Computed values

With BLYP, we obtain for the (010) surface of SnSi<sub>3</sub>CGe<sub>3</sub> [#8] (film thickness 3.8 Å) (remark: doubtful: it includes the strain energy of another functional's geometry) a γ<sub>surf</sub> of 0.54 J/m2. With DFT (PBE), we obtain for the (010) surface of WMo2 [Fmmm] (6.7 Å film) (remark: doubtful: it includes the strain energy of another functional's geometry) a γ<sub>surf</sub> of 3.01 J/m2.